We ran r²SCAN on Ti16Sn3MoO40 (No. 1) and found that its formation energy per atom is -3.01 eV per atom.
When MgPo (No. 216) is calculated with r2SCAN+rVV10, the formation energy per atom is -0.74 eV per atom.
We ran r2SCAN+rVV10 on Ca2AgInTe4 (No. 121) and found that its formation energy per atom is -0.92 eV per atom.
We ran GGA-PBEsol on ZrSi2 (No. 63) and found that its formation energy per atom is -0.76 eV per atom. In the lab, it shows a formation enthalpy of -151.1 kJ/mol (orthorhombic).